Simulation summary

Within r2SCAN, HfTiNS (P63mc) is found to have a D(E) averaged from about 0.2 eV below to about 0.2 eV above E_F of 0.425 states/eV per atom. Ba3Ca (Pm-3m) (on the lattice of Ba3Sr) was studied in HSE06, where its D(E) averaged from about 0.2 eV below to about 0.2 eV above E_F equals 1.144 states/eV per atom and its average Fermi velocity equals 2.782 10⁵ m/s. 1T-VTe2 (No. 164) (biaxial ε_∥ = -4.5%, (0001) plane) was studied in r2SCAN+D3(BJ)+SOC, where its D(E) averaged from about 0.2 eV below to about 0.2 eV above E_F equals 0.600 states/eV per atom, its largest atomic spin magnetic moment equals 1.579 μB and its largest magnitude of the atomic orbital moment μ_L equals 0.039 μB. FeNi3Al4 (No. 123) (+2.4% (100) biaxial strain, out-of-plane dimension fixed) was studied in LDA, where its D(E) averaged from about 0.2 eV below to about 0.2 eV above E_F equals 0.610 states/eV per atom. Within HSE03, Pb2ZrNbO6 (No. 160) (remark: doubtful: a missing or small moment may come from starting with too little spin, or none) is found to have a D(E) averaged from about 0.2 eV below to about 0.2 eV above E_F of 0.373 states/eV per atom. Within r2SCAN, VMo5 (No. 65) is found to have a D(E) averaged from about 0.2 eV below to about 0.2 eV above E_F of 0.501 states/eV per atom. La2Ni2AlSi (No. 99) was studied in PBEsol, where its D(E) averaged from about 0.2 eV below to about 0.2 eV above E_F equals 0.635 states/eV per atom, its Voigt–Reuss–Hill shear modulus equals 23.79 GPa, its Young's modulus (Voigt–Reuss–Hill average) equals 63.46 GPa, its single-crystal elastic constant C11 equals 135.3 GPa, its single-crystal elastic constant C12 equals 43.16 GPa and its single-crystal elastic constant C13 equals 39.68 GPa. Within r2SCAN+SOC, MoIrGeSi (No. 65) is found to have a D(E) averaged from about 0.2 eV below to about 0.2 eV above E_F of 0.518 states/eV per atom. Within HSE06+D3(BJ), In2Bi2S5 (No. 164) is found to have a D(E) averaged from about 0.2 eV below to about 0.2 eV above E_F of 0.167 states/eV per atom. MgCuSn (No. 216) was studied in HSE06, where its D(E) averaged from about 0.2 eV below to about 0.2 eV above E_F equals 0.291 states/eV per atom and its average Fermi velocity equals 11.72 10⁵ m/s. Within r2SCAN, MoNiGe (No. 74) is found to have a D(E) averaged from about 0.2 eV below to about 0.2 eV above E_F of 0.600 states/eV per atom, a Drude ħω_p (rms average over x, y and z) of 2.922 eV and a mean ρ_0 × λ over crystal directions of 18.13 10⁻¹⁶ Ω m². Within PBEsol, Ni7Au (Fm-3m) is found to have a D(E) averaged from about 0.2 eV below to about 0.2 eV above E_F of 1.681 states/eV per atom, a spin polarisation in the vicinity of the Fermi level of -80.47 %, a Voigt–Reuss–Hill shear modulus of 92.49 GPa, a Young's modulus (Voigt–Reuss–Hill average) of 243.3 GPa, a single-crystal elastic constant C11 of 295.7 GPa and a single-crystal elastic constant C12 of 181.8 GPa. Within PBEsol, Ta3NbRe2 (No. 123) is found to have a D(E) averaged from about 0.2 eV below to about 0.2 eV above E_F of 0.409 states/eV per atom, a Voigt–Reuss–Hill shear modulus of 122.7 GPa, a Young's modulus (Voigt–Reuss–Hill average) of 318.1 GPa, a single-crystal elastic constant C11 of 449.7 GPa, a single-crystal elastic constant C12 of 177.8 GPa and a single-crystal elastic constant C13 of 169.1 GPa. Within optB88-vdW, Nb3Pd2 (No. 139) (biaxial ε_∥ = +3%, (001) plane) is found to have a D(E) averaged from about 0.2 eV below to about 0.2 eV above E_F of 0.905 states/eV per atom. MgCd4O5 (I4/m) (+2% biaxial strain in the (100) plane, other dimensions held) was studied in PBEsol, where its D(E) averaged from about 0.2 eV below to about 0.2 eV above E_F equals 0.144 states/eV per atom and its mean biaxial stress (tension positive) equals 5.763 GPa. Zr4PdAg (No. 65) was studied in r2SCAN, where its D(E) averaged from about 0.2 eV below to about 0.2 eV above E_F equals 0.490 states/eV per atom. Within LDA, Si3C (R3m) is found to have a D(E) averaged from about 0.2 eV below to about 0.2 eV above E_F of 0.220 states/eV per atom and an average Fermi velocity of 8.090 10⁵ m/s. Nb6InSn (No. 200) (uniaxial strain ∥ [001]: +2%, transverse dimensions constant) was studied in PBEsol, where its D(E) averaged from about 0.2 eV below to about 0.2 eV above E_F equals 1.475 states/eV per atom, its energy relative to the unstrained structure equals 5.323 meV atom⁻¹ and its uniaxial stress σ (positive in tension) equals 4.442 GPa. Within LDA, MgSr2Al7 (No. 115) (keeping the MgLa2Al7 lattice) (remark: doubtful) is found to have a D(E) averaged from about 0.2 eV below to about 0.2 eV above E_F of 0.250 states/eV per atom. Hf2MnN (No. 63) was studied in mBEEF, where its D(E) averaged from about 0.2 eV below to about 0.2 eV above E_F equals 0.415 states/eV per atom, its spin polarisation in the vicinity of the Fermi level equals -19.19 % and its largest atomic spin magnetic moment equals 3.837 μB. HfFe5 (No. 216) was studied in PBEsol+SOC, where its D(E) averaged from about 0.2 eV below to about 0.2 eV above E_F equals 0.754 states/eV per atom, its largest atomic spin magnetic moment equals 2.850 μB and its largest magnitude of the atomic orbital moment μ_L equals 0.063 μB. Within r2SCAN, MgPdCuGe (No. 216) is found to have a D(E) averaged from about 0.2 eV below to about 0.2 eV above E_F of 0.269 states/eV per atom and an average Fermi velocity of 9.560 10⁵ m/s. Ti6O (P-31m) (-2% uniaxial strain along [11-20]) was studied in HSE06, where its D(E) averaged from about 0.2 eV below to about 0.2 eV above E_F equals 0.463 states/eV per atom, its energy relative to the unstrained structure equals 3.737 meV atom⁻¹ and its uniaxial stress σ (positive in tension) equals -4.067 GPa. Cu3In (No. 221) (keeping the Cu3Al lattice) was studied in OFR2, where its D(E) averaged from about 0.2 eV below to about 0.2 eV above E_F equals 0.259 states/eV per atom and its average Fermi velocity equals 12.13 10⁵ m/s. LaNi2In (No. 166) was studied in PBEsol, where its D(E) averaged from about 0.2 eV below to about 0.2 eV above E_F equals 0.741 states/eV per atom, its average Fermi velocity equals 3.918 10⁵ m/s, its Voigt–Reuss–Hill shear modulus equals 31.36 GPa, its Young's modulus (Voigt–Reuss–Hill average) equals 83.17 GPa, its single-crystal elastic constant C11 equals 145.9 GPa and its single-crystal elastic constant C12 equals 79.47 GPa. Ga2Al2N3P (P3m1) was studied in LAK, where its D(E) averaged from about 0.2 eV below to about 0.2 eV above E_F equals 0.027 states/eV per atom. Within r2SCAN+SOC, CaZnGa2Al (No. 119) (biaxial ε_∥ = +3%, (001) plane) is found to have a D(E) averaged from about 0.2 eV below to about 0.2 eV above E_F of 0.232 states/eV per atom and a mean biaxial stress (tension positive) of 3.755 GPa. Within r2SCAN-L, L12 Pt3In (No. 221) (biaxial ε_∥ = +0.8%, (111) plane) is found to have a D(E) averaged from about 0.2 eV below to about 0.2 eV above E_F of 0.792 states/eV per atom, an average Fermi velocity of 3.877 10⁵ m/s, an energy relative to the unstrained structure of 1.734 meV atom⁻¹ and a mean biaxial stress (tension positive) of 2.179 GPa. Within PBEsol, Au2ZnSnS3Te (No. 8) (keeping the Au2CdSnS3Te lattice) is found to have a D(E) averaged from about 0.2 eV below to about 0.2 eV above E_F of 0.273 states/eV per atom. Al2B3N4Sb (No. 44) was studied in TPSS, where its D(E) averaged from about 0.2 eV below to about 0.2 eV above E_F equals 0.116 states/eV per atom. Within LDA, TaAlRu4 (No. 216) is found to have a D(E) averaged from about 0.2 eV below to about 0.2 eV above E_F of 1.109 states/eV per atom. Within PBEsol, Mn2InGa (No. 123) (keeping the Ti2InGa lattice) is found to have a D(E) averaged from about 0.2 eV below to about 0.2 eV above E_F of 0.698 states/eV per atom, an average Fermi velocity of 3.292 10⁵ m/s, a spin polarisation in the vicinity of the Fermi level of -19.34 % and a largest atomic spin magnetic moment of 3.048 μB.